Calculated properties

When a (100)-oriented surface of TaPd<sub>2</sub> [Immm] (4.3 Å thick film) is calculated with HSE06, the calculated VBM–CBM gap is 0.00 eV.

When a (010)-oriented surface of Ca<sub>2</sub>Zn<sub>3</sub>In [Cm] (6.8 Å thick film) is calculated with r2SCAN, the mean distance to the closest neighbouring atom is 2.778 angstrom, the film thickness (nucleus to nucleus) is 5.147 angstrom and the minimum atomic pair distance r<sub>min</sub> is 2.544 angstrom.

When a neutral Zr vacancy defect (Vac<sub>Zr</sub>) in HfZrS<sub>4</sub> [C2/c] (relative to the pure elements, supercell of 36 atoms) is calculated with rVV10, the energy of formation is 8.04 eV.

When the (111) surface of rubidium tungsten bromide (Rb2WBr6) [Fm-3m, cubic] (slab thickness = 6.0 Å) is calculated with r2SCAN+SOC, the vacuum work function is 4.31 eV.